Computed values

HSE06 ΔSCF on r2SCAN+rVV10 geometries run on non-crystalline SiO2 carrying 4.1 OH per nm² of surface, C atom (in a molecule with no bond to the surface; bonded to 3 H and N; one of 4 alike) of intact adsorbed SiMe2(NMe2)2, surface coverage 0.69 nm⁻² (remark: not checked against measurements; one small patch, and a learned potential made the glass; the surface is metastable, as it has a lower form) finished: core-level C 1s binding-energy shift (relative to C bonded to 3 H and N in gaseous SiMe2(NMe2)2) = 0.40 eV
DD-RSH-CAM + a hydrogenic model with r2SCAN's band mass run on zincblende CdS, Br_S (remark: this method missed its lab check) finished: transition level above valence band (+1/0) = 2.65 eV, transition level below conduction band (+1/0) = 0.03 eV; vs experiment: CdS (P63mc): defect level below the conduction band = 0.03 eV (for Br, donor, S site), defect level below the conduction band = 32.5 meV (for Br, donor)
PBEsol on r2SCAN geometries run on added K atom in a-Ta50C25N25, starting positions at the largest voids, after relaxation, mean over sites (remark: not checked against measurements; a learned potential made the glass) finished: solution energy (against bulk K) = 3.09 eV
LAK on r2SCAN geometries run on amorphous In-Zn oxide (In:Zn = 1:2), In atom (bonded to 6 O and 1 H; to 6 O without the defect; 1.91 Å from the defect) at interstitial H (charge -1; as H on metal; nearest metals Zn at 1.6 Å, In at 1.9 Å, Zn at 2.1 Å, Zn at 2.6 Å and Zn at 3.2 Å) (remark: such values missed their lab check, which had only other elements; a learned potential made the glass; usually not the lowest form at this charge) finished: quadrupole coupling C_Q of ¹¹⁵In = -171 MHz
r²SCAN run on amorphous Ga-Zn-O with Ga:Zn = 2:1, O atom (bonded to 2 Ga and 1 Zn at 1.80 to 1.99 Å), defect-free quenched configuration #6 (remark: such values missed their lab check; a learned potential made the glass) finished: quadrupole coupling C_Q of ¹⁷O = 4.65 MHz, field-gradient asymmetry η = 0.87
r²SCAN run on CdTe, Cu_Cd, spin state with total moment 1 μB for defect charge 0 and 0 μB for defect charge -1 (remark: this method missed its lab check) finished: transition level above valence band (0/-1) = 0.23 eV, transition level below conduction band (0/-1) = 0.94 eV; vs experiment: CdTe (F-43m): defect level above the valence band = 0.147 eV (for Cu, acceptor, substitutional, photoluminescence), defect level above the valence band = 0.15 eV (for Cu, acceptor, photoluminescence)
harmonic transition-state theory on optB88-vdW//rev-vdW-DF2 run on the reaction Ni(PF3)4* → Ni(PF3)3* + PF3* on Al/Ni-terminated NiAl(110) precovered with 4.9 Al(CH3) per nm², 1.64 nm² cell (remark: the same calculation in rev-vdW-DF2 missed its lab check on clean surfaces' barriers; any barrier to entering the layer is left out; only an estimate, as no saddle converged) finished: log10 of the reaction probability per collision from the gas (300 °C, if the layer doesn't block it) = -3.5
RPBE on rescaled r2SCAN geometries run on Ir (Fm-3m), cleavage through a sheet of Rh on Ir sites in the (111) plane, 3.91 Rh per nm² or 1 per 4 primitive cells of the plane, neutral cell, cut between atomic planes 2.22 Å apart (remark: the same calculation in r2SCAN missed its lab check) finished: change in the relaxed work of separation per Rh atom (its segregation energy from the crystal to the new surface, negative if it embrittles) = -0.04 eV, relative change in the relaxed work of separation (from the pure crystal's) = -0.5 %